formula & system & method & remark & result \\
\hline
clean RuAl(110) slab & surface Ru atom (bonded to H, 6 Al and 4 Ru, and to C of the adsorbate; 0.1 Å above the adsorbate-free surface's top heavy atom) beside reacted AlMe2(OiPr) (split into C4H10AlO (on Al and Ru) and CH3 (on Ru)), θ = 1.00 nm⁻² & RPBE ΔSCF on r²SCAN+rVV10 geometries & its lab check passed, but had no case like this; other products may be lower & ΔEB(Ru 3d5/2) relative to the substrate line 0.11 eV \\
SiH2I adsorbed on the (111) facet of NiSi2 with Si as the terminating layer & - & r²SCAN+rVV10//rev-vdW-DF2 & the same calculation in rev-vdW-DF2 missed its lab check & formation energy relative to SiH4(g), HI(g) and H2(g) -1.69 eV \\
Cu (111), bare & inhibitor layer of pentanenitrile (bound by BuCN → C5H8N* + ½ H2), 1.48 nm² of surface per supercell & RPBE//r²SCAN+rVV10 & r2SCAN+rVV10 missed its lab check on layers' densities and losses; the full layer is unfavourable at 200 °C and 100 Pa; this layer may not form & reaction energy per added molecule from 5.4 to 6.1 per nm² 1.45 eV; reaction energy per added molecule from 6.1 to 6.7 per nm² 4.33 eV \\
wurtzite Al0.67Sc0.33N alloyed with Y at 8.33% of the cation sites & zero stress, single Al28Sc16Y4N48 SQS, homogeneous polarization switching via the nonpolar h-BN-like phase & DFT-r2SCAN & the same calculation in r2SCAN+rVV10 missed its lab check; real films switch at far lower fields & intrinsic coercive field from max. dE/dP along the path, forward switching 13.6 MV/cm; Ec (intrinsic, max. path slope, backward) 13.7 MV/cm \\